According to DFT-PBEsol, the (100) O₄PtSn surface in Cmmm (slab thickness = 13.1 Å) has a work function of 6.94 eV.
According to DFT-r2SCAN, the (110) MoNb surface in Fd3̄m (slab thickness = 9.0 Å) has a work function of 4.43 eV.
According to DFT-r2SCAN, the (110) surface of Sr4ZnIn in P4/mmm (8.4 Å film) has a work function of 2.83 eV.
At the r2SCAN+SOC level, the (010) Ba₂InPt₂ surface in C2/c (slab thickness = 6.2 Å) shows a work function of 2.43 eV.
At the SCAN+rVV10 level, a (100) thin film of NbPt (thickness of about 9 Å, with substitution of the outermost Nb by Ta) shows a work function of 5.08 eV.
At the DFT-HSE06 level, a (110) thin film of Mg₂Ni₂Sc₃ (thickness ≈ 11 Å, indices referred to the ordered cell) (remark: doubtful) shows a work function of 3.61 eV.
At the TASK level, the point defect v(Sb)× (site 3 of 4) in a sheet of ordered Sb₂S₀.₅Te₂.₅ (20-atom host supercell) (remark: doubtful) shows a work function of 5.26 eV.
According to DFT-PBEsol, the (101̄0) AlCaMg surface in P6̄2m (slab thickness = 20.3 Å) has a work function of 3.13 eV.
At the DFT-r2SCAN level, a (110) film of Mg4ZnGa (about 12 Å thick, with In for the outermost Ga) shows a work function of 3.87 eV.
According to DFT-r2SCAN, the (0001) surface of TaZn3 in P63/mmc (20.0 Å film) has a work function of 4.30 eV.
According to DFT-HSE06, the (112̄0) WC-type hafnium monosulfide surface (slab thickness = 10.1 Å) has a work function of 3.52 eV.
According to DFT (LDA), the (10-10) surface of Au3Cu2Zn3 in P-62m (18.1 Å film) (remark: doubtful: the k-mesh, or the interpolation on it, may be too coarse) has a work function of 4.48 eV.
According to DFT-HSE06, the (110) AlFeHfPt surface in F4̄3m (slab thickness = 8.7 Å) (remark: doubtful) has a work function of 4.62 eV.
According to rMS-RPBEl, the (11-20) surface of Y3Sc2 in R-3m (5.1 Å film) has a work function of 2.90 eV.
According to DFT-PBEsol, the (100) AuSn surface in Pnma (slab thickness = 8.7 Å) (remark: doubtful) has a work function of 4.32 eV.
At the DFT-HSE06 level, the (101̄1) Au₄Ga₂In surface in R3̄m (slab thickness = 10.9 Å) shows a work function of 4.43 eV.
At the DFT-r2SCAN level, the (112̄0) AgAuCoSn₂ surface in P3m1 (slab thickness = 4.3 Å) (remark: doubtful: the cells may differ in a second way, such as a distortion that only some of them made, so their differences needn't come from the stated change) shows a work function of 4.20 eV.
According to GAM, the (111) Hf₃Si surface in Pm3̄m (slab thickness = 7.3 Å) has a work function of 3.95 eV.
According to DFT-r2SCAN, the (101) surface of θ-Al2Cu in I4/mcm (7.5 Å film) has a work function of 4.60 eV.
According to DFT-PBEsol, a (112̄0) thin film of CaNiSi₂ (thickness ≈ 8 Å, indices referred to the ordered cell, Ba substituted for the outermost Ca) has a work function of 2.87 eV.
According to DFT-r2SCAN, the (311) L12 Fe₃Ga surface (slab thickness = 4.3 Å) has a work function of 4.56 eV.
At the DFT-PBEsol level, the (110) Al₅Ni₄Ti surface in P4/mmm (slab thickness = 8.1 Å) shows a work function of 4.61 eV.
According to r2SCAN+rVV10, the (001) surface of Ba2Pb in Pnma (10.6 Å film) has a work function of 2.30 eV.
According to DFT-HSE06, the (112̄0) Co₂Ge₂NiPd surface in P3m1 (slab thickness = 8.0 Å) (remark: doubtful) has a work function of 4.75 eV.
At the DFT-PBEsol level, the (101̄1) Hf₃N₂ surface in R3̄c (slab thickness = 6.8 Å) shows a work function of 3.16 eV.
At the HISS level, the (010) surface of La3FeAu in C2/m (5.7 Å film) shows a work function of 2.53 eV.
At the DFT-r2SCAN level, a (11-20) film of TaWC2 (about 7 Å thick, with Ti for the outermost Ta) (remark: doubtful) shows a work function of 4.22 eV.
At the HISS level, the (100) surface of Ti4Co in I4/m (7.0 Å film) shows a work function of 3.72 eV.
According to HSE12, the (001) AlTi₃Zn surface in Cmcm (slab thickness = 7.8 Å) has a work function of 3.78 eV.
At the DFT-HSE06 level, a (111) thin film of CoPt₃ (thickness of about 11 Å, with substitution of the outermost Co by Zn) (remark: doubtful) shows a work function of 5.13 eV.
According to vdW-DF-cx, the (101) Cu₄Ni surface in I4/mmm (slab thickness = 9.9 Å) has a work function of 4.41 eV.
At the DFT-HSE06 level, the (101) Al₄CuRu surface in P4/nbm (slab thickness = 11.7 Å) shows a work function of 4.70 eV.